First-principles data

Formula; System; Theory; Remark; Result
Ge(110) surface with its remaining dangling bonds terminated by H; reaction H2Se(g) → SeH* + H* (dissociative adsorption) at two bonded surface atoms (bare Ge and bare Ge), 1.36 nm² cell; rev-vdW-DF2//r2SCAN+rVV10; r2SCAN+rVV10 missed its lab check on barriers; "forward reaction barrier from the adsorbed state 0.29 eV; saddle-point energy relative to the separated reactants -0.34 eV; barrier for the reverse reaction 1.30 eV"
Si dangling bond bonded to two Si atoms and one O atom near the SiO2/strained Si0.75Ge0.25(001) interface, Si0.75Ge0.25 at the in-plane lattice constant of Si; 0.7 Å into the Si0.75Ge0.25 from interface 2, total charge 0, reaction: Si-H + H′2 → Si-H′ + HH′; r2SCAN+rVV10; "one path at one site in one model; the products have a lower arrangement; the same calculation in HSE06 missed its lab check"; "reverse energy barrier 1.33 eV; energy of the final state relative to the initial state 0.14 eV"
adsorbed cyclo[C(CHCH3)CHCHCHCH] on the Si-terminated CoSi2(111) surface; -; rev-vdW-DF2; -; "ΔE_ZPE upon adsorption 0.03 eV; adsorbate net charge from Bader charge analysis -0.96 e; work function change upon adsorption at one adsorbate per 1.12 nm² -0.85 eV; highest harmonic vibrational frequency of the adsorbate 3130 cm^-1"
ZrF4 (β polymorph), (100) surface; reaction Zr* + 4 F* + HI(g) → Zr vacancy + ZrF3I(g) + HF(g) at a top Zr atom (originally bonded to 6 F), 1.54 nm² cell; HSE06-D3(BJ)//r2SCAN+rVV10; r2SCAN+rVV10 missed its lab check on which materials etch; energy change of the overall reaction per etched atom 3.33 eV
a-In–Ga–Zn–O with cation ratio In:Ga:Zn = 2:2:1; "O atom (of a hydroxyl; neighbours In at 2.14 Å (which has 6 O), In at 2.15 Å (5 O); H at 0.963 Å; 0.96 Å from the defect) at interstitial H (charge -1; as a hydroxyl; nearest metals In at 2.6 Å, In at 2.6 Å, In at 2.8 Å, Zn at 3.1 Å and In at 3.2 Å)"; HSE06 on r2SCAN geometries; "such values missed their lab check; a learned potential made the glass; metals trap two of the electrons, and in HSE06 such forms are almost never as stable as charge +1; includes a lasting rearrangement of the glass"; "¹⁷O NMR quadrupolar coupling parameter C_Q -7.22 MHz; η (EFG) 0.55"
zinc-blende boron monoarsenide; Na interstitial (Na(i)), in the lowest form on its migration path; DFT (PBEsol); not checked against measurements; "relaxation volume at charge +1, Fermi level at the top of the valence band 16.9 Å^3; relaxation volume for q = +1, EF at the CBM 15.8 Å^3"
gas-phase ion-pair formation e⁻ + MoCpH(CO) → MoCpH⁻ + CO⁺ + e⁻; -; B2GP-PLYP-D3(BJ)//ωB97X-D3(BJ); not checked against measurements; thermochemical onset at 0 K 15.33 eV
gas-phase dissociative ionization e⁻ + InMe(OSiH3) → In(OSiH3)⁺ + CH3 + 2 e⁻; -; B2GP-PLYP-D3(BJ)//ωB97X-D3(BJ); not checked against measurements; thermochemical onset at 0 K 9.76 eV
clean copper (111) surface; "tricarbonyl(trimethylenemethane)ruthenium adsorbed on a full inhibitor layer of 1,3-dimethylimidazol-2-ylidene (bound by IMe → C5H7N2* + ½ H2; 3.4 per nm²), 1.48 nm² cell"; rev-vdW-DF2//r2SCAN+rVV10; not checked against measurements; energy of molecular adsorption, with negative values meaning bound -0.37 eV
reaction Ru(chd)(CO)3* → Ru(cyclo[CH2CHCHCHCHCH])(CO)3* + H* on Ru/Si-terminated CsCl-type RuSi(110); chd: 1,3-cyclohexadiene; harmonic transition-state theory on RPBE//rev-vdW-DF2; the barrier may be too low, as DFT didn't follow the whole path; "log10 of the reverse rate constant in s⁻¹ at 300 °C, per site at unit coverages 9.3; base-10 logarithm of the reactive sticking coefficient at 300 °C -15.7"
CH3CH2CH3 adsorbate on the Si termination of HfSi(210) (axis convention b < c < a); -; optB88-vdW//rev-vdW-DF2; the same calculation in rev-vdW-DF2 missed its lab check; "E_ads (negative if bound) -0.54 eV; ΔE_form (ref. CH4(g) and H2(g)) 0.79 eV"
α-cristobalite SiO2(101) with 4.9 single silanols per nm²; "surface Si atom (bonded to 3 O, and to C of the adsorbate; 1.4 Å below the adsorbate-free surface's top heavy atom) beside reacted CF2 (turned into CHF2O (with OH from the slab, on Si)), coverage 0.61 per nm²"; r2SCAN on r2SCAN+rVV10 geometries; other products may be lower; "Bader charge on Si in the ground state 3.13 e; q_Bader(Si) with the core hole (hole charge included) 3.03 e"